PBEsol + transition-state theory with r2SCAN vibrations gives orthorhombic PdSi [No. 62] (stoichiometric crystal) (remark: the same calculation in r2SCAN missed its lab check on diffusion in compounds; a lower path may exist) a Arrhenius activation energy at 300 °C of the net-transport (not tracer) diffusivity of whole formula units (along a) of 2.60 eV, a log10 of the net-transport (not tracer) diffusivity of whole formula units in cm²/s at 100 °C (along a) of -36.8, a log10 of the net-transport (not tracer) diffusivity of whole formula units in cm²/s at 300 °C (along a) of -24.5 and a log10 of the net-transport (not tracer) diffusivity of whole formula units in cm²/s at 400 °C (along a) of -21.1. r2SCAN + transition-state theory with r2SCAN vibrations gives monoclinic Mo3Al8 [No. 12] (stoichiometric crystal, cell with β = 101°) (remark: this method missed its lab check on diffusion in compounds; a lower path may exist) a Arrhenius activation energy at 300 °C of the net-transport (not tracer) diffusivity of whole formula units (along b) of 4.54 eV, a log10 of the net-transport (not tracer) diffusivity of whole formula units in cm²/s at 100 °C (along b) of -62.4, a log10 of the net-transport (not tracer) diffusivity of whole formula units in cm²/s at 300 °C (along b) of -41.0, a log10 of the net-transport (not tracer) diffusivity of whole formula units in cm²/s at 400 °C (along b) of -35.1, a prefactor of the net-transport (not tracer) diffusivity of whole formula units (along b) of 0.09 cm²/s and an activation volume of the net-transport (not tracer) diffusivity of whole formula units (along b) of 1.30 atomic volumes. r2SCAN + transition-state theory with r2SCAN vibrations predicts that trigonal Al3Pd2 [No. 164] (0.2 at.% excess Pd) (remark: this method missed its lab check on diffusion in compounds; a lower path may exist) has a Arrhenius activation energy at 300 °C of the net-transport (not tracer) diffusivity of whole formula units (along c) of 4.11 eV, a log10 of the net-transport (not tracer) diffusivity of whole formula units in cm²/s at 100 °C (along c) of -51.9, a log10 of the net-transport (not tracer) diffusivity of whole formula units in cm²/s at 300 °C (along c) of -32.6, a log10 of the net-transport (not tracer) diffusivity of whole formula units in cm²/s at 400 °C (along c) of -27.2, a prefactor of the net-transport (not tracer) diffusivity of whole formula units (along c) of 4000 cm²/s and an activation volume of the net-transport (not tracer) diffusivity of whole formula units (along c) of 0.53 atomic volumes. PBEsol + transition-state theory with r2SCAN vibrations predicts that ScAl [Pm-3m] (stoichiometric crystal) (remark: the same calculation in r2SCAN missed its lab check on diffusion in compounds; a lower path may exist) has a Arrhenius activation energy at 300 °C of the net-transport (not tracer) diffusivity of whole formula units of 3.08 eV, a log10 of the net-transport (not tracer) diffusivity of whole formula units in cm²/s at 100 °C of -40.4, a log10 of the net-transport (not tracer) diffusivity of whole formula units in cm²/s at 300 °C of -25.9 and a log10 of the net-transport (not tracer) diffusivity of whole formula units in cm²/s at 400 °C of -21.9. RPBE + transition-state theory with r2SCAN vibrations predicts that orthorhombic NiSi [No. 62] (0.2 at.% excess Si) (remark: the same calculation in r2SCAN missed its lab check on diffusion in compounds; a lower path may exist) has a Arrhenius activation energy at 300 °C of the net-transport (not tracer) diffusivity of whole formula units (along b) of 1.89 eV, a log10 of the net-transport (not tracer) diffusivity of whole formula units in cm²/s at 100 °C (along b) of -30.1, a log10 of the net-transport (not tracer) diffusivity of whole formula units in cm²/s at 300 °C (along b) of -20.9 and a log10 of the net-transport (not tracer) diffusivity of whole formula units in cm²/s at 400 °C (along b) of -18.5. r2SCAN + transition-state theory with r2SCAN vibrations gives Zr3Al [Pm-3m] (0.2 at.% excess Zr) (remark: this method missed its lab check on diffusion in compounds; leaves out a mechanism that could be faster; a lower path may exist) a Arrhenius activation energy at 300 °C of the net-transport (not tracer) diffusivity of whole formula units of 4.40 eV, a log10 of the net-transport (not tracer) diffusivity of whole formula units in cm²/s at 100 °C of -55.2, a log10 of the net-transport (not tracer) diffusivity of whole formula units in cm²/s at 300 °C of -35.9, a log10 of the net-transport (not tracer) diffusivity of whole formula units in cm²/s at 400 °C of -30.1, a prefactor of the net-transport (not tracer) diffusivity of whole formula units of 600 cm²/s and an activation volume of the net-transport (not tracer) diffusivity of whole formula units of 0.69 atomic volumes. PBEsol + transition-state theory with r2SCAN vibrations predicts that cubic LuAl2 [No. 227] (stoichiometric crystal) (remark: the same calculation in r2SCAN missed its lab check on diffusion in compounds; a lower path may exist) has a Arrhenius activation energy at 300 °C of the net-transport (not tracer) diffusivity of whole formula units of 2.89 eV, a log10 of the net-transport (not tracer) diffusivity of whole formula units in cm²/s at 100 °C of -40.5, a log10 of the net-transport (not tracer) diffusivity of whole formula units in cm²/s at 300 °C of -26.9 and a log10 of the net-transport (not tracer) diffusivity of whole formula units in cm²/s at 400 °C of -23.1. PBEsol + transition-state theory with r2SCAN vibrations gives tetragonal Mo5Si3 [No. 140] (stoichiometric crystal) (remark: the same calculation in r2SCAN missed its lab check on diffusion in compounds; a lower path may exist) a Arrhenius activation energy at 300 °C of the net-transport (not tracer) diffusivity of whole formula units (along c) of 3.21 eV, a log10 of the net-transport (not tracer) diffusivity of whole formula units in cm²/s at 100 °C (along c) of -44.7, a log10 of the net-transport (not tracer) diffusivity of whole formula units in cm²/s at 300 °C (along c) of -29.5 and a log10 of the net-transport (not tracer) diffusivity of whole formula units in cm²/s at 400 °C (along c) of -25.3. r2SCAN + transition-state theory with r2SCAN vibrations gives cubic LiAl3 [No. 221] (0.2 at.% excess Al) (remark: this method missed its lab check on diffusion in compounds; a lower path may exist) a Arrhenius activation energy at 300 °C of the net-transport (not tracer) diffusivity of whole formula units of 1.87 eV, a log10 of the net-transport (not tracer) diffusivity of whole formula units in cm²/s at 100 °C of -25.3, a log10 of the net-transport (not tracer) diffusivity of whole formula units in cm²/s at 300 °C of -16.7, a log10 of the net-transport (not tracer) diffusivity of whole formula units in cm²/s at 400 °C of -14.3, a prefactor of the net-transport (not tracer) diffusivity of whole formula units of 0.5 cm²/s and an activation volume of the net-transport (not tracer) diffusivity of whole formula units of 1.01 atomic volumes. RPBE + transition-state theory with r2SCAN vibrations predicts that orthorhombic Al3Ni5 [No. 65] (0.2 at.% excess Ni, with the a axis shorter than b) (remark: the same calculation in r2SCAN missed its lab check on diffusion in compounds; a lower path may exist; a lower form of the defect may exist) has a Arrhenius activation energy at 300 °C of the net-transport (not tracer) diffusivity of whole formula units (along a) of 3.00 eV, a log10 of the net-transport (not tracer) diffusivity of whole formula units in cm²/s at 100 °C (along a) of -42.3, a log10 of the net-transport (not tracer) diffusivity of whole formula units in cm²/s at 300 °C (along a) of -28.3 and a log10 of the net-transport (not tracer) diffusivity of whole formula units in cm²/s at 400 °C (along a) of -24.4. PBEsol + transition-state theory with r2SCAN vibrations gives rhombohedral CaSi2 [No. 166] (0.2 at.% excess Ca) (remark: the same calculation in r2SCAN missed its lab check on diffusion in compounds; a lower path may exist) a Arrhenius activation energy at 300 °C of the net-transport (not tracer) diffusivity of whole formula units (along c) of 4.63 eV, a log10 of the net-transport (not tracer) diffusivity of whole formula units in cm²/s at 100 °C (along c) of -61.2, a log10 of the net-transport (not tracer) diffusivity of whole formula units in cm²/s at 300 °C (along c) of -39.3 and a log10 of the net-transport (not tracer) diffusivity of whole formula units in cm²/s at 400 °C (along c) of -33.3. PBEsol + transition-state theory with r2SCAN vibrations predicts that hexagonal VSi2 [No. 180] (0.2 at.% excess V) (remark: the same calculation in r2SCAN missed its lab check on diffusion in compounds; leaves out a mechanism that could be faster; a lower path may exist) has a Arrhenius activation energy at 300 °C of the net-transport (not tracer) diffusivity of whole formula units (along c) of 5.51 eV, a log10 of the net-transport (not tracer) diffusivity of whole formula units in cm²/s at 100 °C (along c) of -74.5, a log10 of the net-transport (not tracer) diffusivity of whole formula units in cm²/s at 300 °C (along c) of -48.5 and a log10 of the net-transport (not tracer) diffusivity of whole formula units in cm²/s at 400 °C (along c) of -41.3. r2SCAN + transition-state theory with r2SCAN vibrations predicts that cubic NiSi2 [No. 225] (0.2 at.% excess Ni) (remark: this method missed its lab check on diffusion in compounds; which defect holds an off-stoichiometry is unsure; leaves out a mechanism that could be faster) has a Arrhenius activation energy at 300 °C of the net-transport (not tracer) diffusivity of whole formula units of 1.88 eV, a log10 of the net-transport (not tracer) diffusivity of whole formula units in cm²/s at 100 °C of -30.8, a log10 of the net-transport (not tracer) diffusivity of whole formula units in cm²/s at 300 °C of -21.9, a log10 of the net-transport (not tracer) diffusivity of whole formula units in cm²/s at 400 °C of -19.4, a prefactor of the net-transport (not tracer) diffusivity of whole formula units of 4e-06 cm²/s and an activation volume of the net-transport (not tracer) diffusivity of whole formula units of 0.94 atomic volumes. r2SCAN + transition-state theory with r2SCAN vibrations gives OsSi [Pm-3m] (0.2 at.% excess Os) (remark: this method missed its lab check on diffusion in compounds; a lower path may exist; uses lower magnetic states in which it wasn't relaxed) a Arrhenius activation energy at 300 °C of the net-transport (not tracer) diffusivity of whole formula units of 4.62 eV, a log10 of the net-transport (not tracer) diffusivity of whole formula units in cm²/s at 100 °C of -62.5, a log10 of the net-transport (not tracer) diffusivity of whole formula units in cm²/s at 300 °C of -41.7, a log10 of the net-transport (not tracer) diffusivity of whole formula units in cm²/s at 400 °C of -35.7, a prefactor of the net-transport (not tracer) diffusivity of whole formula units of 0.08 cm²/s and an activation volume of the net-transport (not tracer) diffusivity of whole formula units of 1.01 atomic volumes. RPBE + transition-state theory with r2SCAN vibrations gives orthorhombic NiAl3 [No. 62] (0.2 at.% excess Al) (remark: the same calculation in r2SCAN missed its lab check on diffusion in compounds; leaves out a mechanism that could be faster; a lower path may exist) a Arrhenius activation energy at 300 °C of the net-transport (not tracer) diffusivity of whole formula units (along c) of 2.37 eV, a log10 of the net-transport (not tracer) diffusivity of whole formula units in cm²/s at 100 °C (along c) of -33.6, a log10 of the net-transport (not tracer) diffusivity of whole formula units in cm²/s at 300 °C (along c) of -22.5 and a log10 of the net-transport (not tracer) diffusivity of whole formula units in cm²/s at 400 °C (along c) of -19.4. RPBE + transition-state theory with r2SCAN vibrations predicts that tetragonal Al3Os2 [No. 139] (stoichiometric crystal) (remark: the same calculation in r2SCAN missed its lab check on diffusion in compounds; a lower path may exist; uses lower magnetic states in which it wasn't relaxed) has a Arrhenius activation energy at 300 °C of the net-transport (not tracer) diffusivity of whole formula units (along c) of 5.40 eV, a log10 of the net-transport (not tracer) diffusivity of whole formula units in cm²/s at 100 °C (along c) of -72.8, a log10 of the net-transport (not tracer) diffusivity of whole formula units in cm²/s at 300 °C (along c) of -47.6 and a log10 of the net-transport (not tracer) diffusivity of whole formula units in cm²/s at 400 °C (along c) of -40.5. PBEsol + transition-state theory with r2SCAN vibrations predicts that orthorhombic YSi [No. 63] (0.2 at.% excess Y) (remark: the same calculation in r2SCAN missed its lab check on diffusion in compounds; a lower path may exist) has a Arrhenius activation energy at 300 °C of the net-transport (not tracer) diffusivity of whole formula units (along b) of 4.86 eV, a log10 of the net-transport (not tracer) diffusivity of whole formula units in cm²/s at 100 °C (along b) of -66.0, a log10 of the net-transport (not tracer) diffusivity of whole formula units in cm²/s at 300 °C (along b) of -43.0 and a log10 of the net-transport (not tracer) diffusivity of whole formula units in cm²/s at 400 °C (along b) of -36.7. PBEsol + transition-state theory with r2SCAN vibrations gives cubic YAl2 [No. 227] (0.2 at.% excess Al) (remark: the same calculation in r2SCAN missed its lab check on diffusion in compounds; a lower path may exist) a Arrhenius activation energy at 300 °C of the net-transport (not tracer) diffusivity of whole formula units of 2.85 eV, a log10 of the net-transport (not tracer) diffusivity of whole formula units in cm²/s at 100 °C of -37.0, a log10 of the net-transport (not tracer) diffusivity of whole formula units in cm²/s at 300 °C of -25.9 and a log10 of the net-transport (not tracer) diffusivity of whole formula units in cm²/s at 400 °C of -22.0. RPBE + transition-state theory with r2SCAN vibrations predicts that Al2Ti [Cmmm] (0.2 at.% excess Al, with the a axis shorter than b) (remark: the same calculation in r2SCAN missed its lab check on diffusion in compounds; may not be converged with the cell's size; a lower path may exist) has a Arrhenius activation energy at 300 °C of the net-transport (not tracer) diffusivity of whole formula units (along b) of 2.73 eV, a log10 of the net-transport (not tracer) diffusivity of whole formula units in cm²/s at 100 °C (along b) of -40.8, a log10 of the net-transport (not tracer) diffusivity of whole formula units in cm²/s at 300 °C (along b) of -28.0 and a log10 of the net-transport (not tracer) diffusivity of whole formula units in cm²/s at 400 °C (along b) of -24.4. r2SCAN + transition-state theory with r2SCAN vibrations predicts that tetragonal Al2Cu [No. 140] (stoichiometric crystal) (remark: this method missed its lab check on diffusion in compounds; a lower path may exist) has a Arrhenius activation energy at 300 °C of the net-transport (not tracer) diffusivity of whole formula units (along c) of 1.79 eV, a log10 of the net-transport (not tracer) diffusivity of whole formula units in cm²/s at 100 °C (along c) of -25.6, a log10 of the net-transport (not tracer) diffusivity of whole formula units in cm²/s at 300 °C (along c) of -17.1, a log10 of the net-transport (not tracer) diffusivity of whole formula units in cm²/s at 400 °C (along c) of -14.8, a prefactor of the net-transport (not tracer) diffusivity of whole formula units (along c) of 0.04 cm²/s and an activation volume of the net-transport (not tracer) diffusivity of whole formula units (along c) of 1.12 atomic volumes. PBEsol + transition-state theory with r2SCAN vibrations gives Al5Mo [R-3c] (stoichiometric crystal) (remark: the same calculation in r2SCAN missed its lab check on diffusion in compounds; a lower path may exist) a Arrhenius activation energy at 300 °C of the net-transport (not tracer) diffusivity of whole formula units (in the basal plane) of 4.69 eV, a log10 of the net-transport (not tracer) diffusivity of whole formula units in cm²/s at 100 °C (in the basal plane) of -61.1, a log10 of the net-transport (not tracer) diffusivity of whole formula units in cm²/s at 300 °C (in the basal plane) of -38.9 and a log10 of the net-transport (not tracer) diffusivity of whole formula units in cm²/s at 400 °C (in the basal plane) of -32.8. PBEsol + transition-state theory with r2SCAN vibrations predicts that orthorhombic AlCu3 [No. 59] (0.2 at.% excess Al, with the a axis shorter than b) (remark: the same calculation in r2SCAN missed its lab check on diffusion in compounds; leaves out a mechanism that could be faster; a lower path may exist) has a Arrhenius activation energy at 300 °C of the net-transport (not tracer) diffusivity of whole formula units (along c) of 1.83 eV, a log10 of the net-transport (not tracer) diffusivity of whole formula units in cm²/s at 100 °C (along c) of -28.4, a log10 of the net-transport (not tracer) diffusivity of whole formula units in cm²/s at 300 °C (along c) of -19.8 and a log10 of the net-transport (not tracer) diffusivity of whole formula units in cm²/s at 400 °C (along c) of -17.4. RPBE + transition-state theory with r2SCAN vibrations gives W5Si3 [I4/mcm] (0.2 at.% excess W) (remark: the same calculation in r2SCAN missed its lab check on diffusion in compounds; leaves out a mechanism that could be faster; a lower path may exist) a Arrhenius activation energy at 300 °C of the net-transport (not tracer) diffusivity of whole formula units (along c) of 3.21 eV, a log10 of the net-transport (not tracer) diffusivity of whole formula units in cm²/s at 100 °C (along c) of -43.8, a log10 of the net-transport (not tracer) diffusivity of whole formula units in cm²/s at 300 °C (along c) of -28.7 and a log10 of the net-transport (not tracer) diffusivity of whole formula units in cm²/s at 400 °C (along c) of -24.5. PBEsol + transition-state theory with r2SCAN vibrations gives Zr2Si [I4/mcm] (0.2 at.% excess Si) (remark: the same calculation in r2SCAN missed its lab check on diffusion in compounds; a lower path may exist) a Arrhenius activation energy at 300 °C of the net-transport (not tracer) diffusivity of whole formula units (in the basal plane) of 4.70 eV, a log10 of the net-transport (not tracer) diffusivity of whole formula units in cm²/s at 100 °C (in the basal plane) of -64.4, a log10 of the net-transport (not tracer) diffusivity of whole formula units in cm²/s at 300 °C (in the basal plane) of -42.3 and a log10 of the net-transport (not tracer) diffusivity of whole formula units in cm²/s at 400 °C (in the basal plane) of -36.2. r2SCAN + transition-state theory with r2SCAN vibrations gives HfAl [Cmcm] (stoichiometric crystal) (remark: this method missed its lab check on diffusion in compounds; a lower path may exist) a Arrhenius activation energy at 300 °C of the net-transport (not tracer) diffusivity of whole formula units (along a) of 4.81 eV, a log10 of the net-transport (not tracer) diffusivity of whole formula units in cm²/s at 100 °C (along a) of -64.5, a log10 of the net-transport (not tracer) diffusivity of whole formula units in cm²/s at 300 °C (along a) of -41.8, a log10 of the net-transport (not tracer) diffusivity of whole formula units in cm²/s at 400 °C (along a) of -35.5, a prefactor of the net-transport (not tracer) diffusivity of whole formula units (along a) of 3 cm²/s and an activation volume of the net-transport (not tracer) diffusivity of whole formula units (along a) of 0.80 atomic volumes. r2SCAN + transition-state theory with r2SCAN vibrations gives Al3V [I4/mmm] (0.2 at.% excess V, D022 structure) (remark: this method missed its lab check on diffusion in compounds; uses lower magnetic states in which it wasn't relaxed; a lower path may exist) a Arrhenius activation energy at 300 °C of the net-transport (not tracer) diffusivity of whole formula units (in the basal plane) of 2.51 eV, a log10 of the net-transport (not tracer) diffusivity of whole formula units in cm²/s at 100 °C (in the basal plane) of -37.3, a log10 of the net-transport (not tracer) diffusivity of whole formula units in cm²/s at 300 °C (in the basal plane) of -25.5, a log10 of the net-transport (not tracer) diffusivity of whole formula units in cm²/s at 400 °C (in the basal plane) of -22.2, a prefactor of the net-transport (not tracer) diffusivity of whole formula units (in the basal plane) of 0.0004 cm²/s and an activation volume of the net-transport (not tracer) diffusivity of whole formula units (in the basal plane) of 0.90 atomic volumes. PBEsol + transition-state theory with r2SCAN vibrations gives ZrSi2 [Cmcm] (0.2 at.% excess Si) (remark: the same calculation in r2SCAN missed its lab check on diffusion in compounds; a lower path may exist) a Arrhenius activation energy at 300 °C of the net-transport (not tracer) diffusivity of whole formula units (along a) of 3.15 eV, a log10 of the net-transport (not tracer) diffusivity of whole formula units in cm²/s at 100 °C (along a) of -48.3, a log10 of the net-transport (not tracer) diffusivity of whole formula units in cm²/s at 300 °C (along a) of -33.4 and a log10 of the net-transport (not tracer) diffusivity of whole formula units in cm²/s at 400 °C (along a) of -29.3. r2SCAN + transition-state theory with r2SCAN vibrations gives orthorhombic AlZr [No. 63] (0.2 at.% excess Al) (remark: this method missed its lab check on diffusion in compounds; a lower path may exist) a Arrhenius activation energy at 300 °C of the net-transport (not tracer) diffusivity of whole formula units (along a) of 3.87 eV, a log10 of the net-transport (not tracer) diffusivity of whole formula units in cm²/s at 100 °C (along a) of -54.7, a log10 of the net-transport (not tracer) diffusivity of whole formula units in cm²/s at 300 °C (along a) of -36.6, a log10 of the net-transport (not tracer) diffusivity of whole formula units in cm²/s at 400 °C (along a) of -31.5, a prefactor of the net-transport (not tracer) diffusivity of whole formula units (along a) of 0.003 cm²/s and an activation volume of the net-transport (not tracer) diffusivity of whole formula units (along a) of 0.98 atomic volumes. PBEsol + transition-state theory with r2SCAN vibrations predicts that orthorhombic RhSi [No. 62] (0.2 at.% excess Si) (remark: the same calculation in r2SCAN missed its lab check on diffusion in compounds; a lower path may exist) has a Arrhenius activation energy at 300 °C of the net-transport (not tracer) diffusivity of whole formula units (along c) of 3.08 eV, a log10 of the net-transport (not tracer) diffusivity of whole formula units in cm²/s at 100 °C (along c) of -46.4, a log10 of the net-transport (not tracer) diffusivity of whole formula units in cm²/s at 300 °C (along c) of -31.9 and a log10 of the net-transport (not tracer) diffusivity of whole formula units in cm²/s at 400 °C (along c) of -27.9. r2SCAN + transition-state theory with r2SCAN vibrations gives tetragonal ZrAl3 [No. 139] (0.2 at.% excess Zr, D023 structure) (remark: this method missed its lab check on diffusion in compounds; may not be converged with the cell's size; a lower path may exist) a Arrhenius activation energy at 300 °C of the net-transport (not tracer) diffusivity of whole formula units (along c) of 3.46 eV, a log10 of the net-transport (not tracer) diffusivity of whole formula units in cm²/s at 100 °C (along c) of -49.3, a log10 of the net-transport (not tracer) diffusivity of whole formula units in cm²/s at 300 °C (along c) of -33.0, a log10 of the net-transport (not tracer) diffusivity of whole formula units in cm²/s at 400 °C (along c) of -28.5, a prefactor of the net-transport (not tracer) diffusivity of whole formula units (along c) of 0.003 cm²/s and an activation volume of the net-transport (not tracer) diffusivity of whole formula units (along c) of 1.01 atomic volumes. PBEsol + transition-state theory with r2SCAN vibrations predicts that tetragonal CaAl4 [No. 139] (0.2 at.% excess Al) (remark: the same calculation in r2SCAN missed its lab check on diffusion in compounds; a lower path may exist) has a Arrhenius activation energy at 300 °C of the net-transport (not tracer) diffusivity of whole formula units (in the basal plane) of 2.01 eV, a log10 of the net-transport (not tracer) diffusivity of whole formula units in cm²/s at 100 °C (in the basal plane) of -34.0, a log10 of the net-transport (not tracer) diffusivity of whole formula units in cm²/s at 300 °C (in the basal plane) of -24.5 and a log10 of the net-transport (not tracer) diffusivity of whole formula units in cm²/s at 400 °C (in the basal plane) of -21.9. PBEsol + transition-state theory with r2SCAN vibrations gives monoclinic AlAu [No. 11] (0.2 at.% excess Al, cell with β = 92°) (remark: the same calculation in r2SCAN missed its lab check on diffusion in compounds; a lower path may exist) a Arrhenius activation energy at 300 °C of the net-transport (not tracer) diffusivity of whole formula units (across (001)) of 1.82 eV, a log10 of the net-transport (not tracer) diffusivity of whole formula units in cm²/s at 100 °C (across (001)) of -27.0, a log10 of the net-transport (not tracer) diffusivity of whole formula units in cm²/s at 300 °C (across (001)) of -19.0 and a log10 of the net-transport (not tracer) diffusivity of whole formula units in cm²/s at 400 °C (across (001)) of -16.4.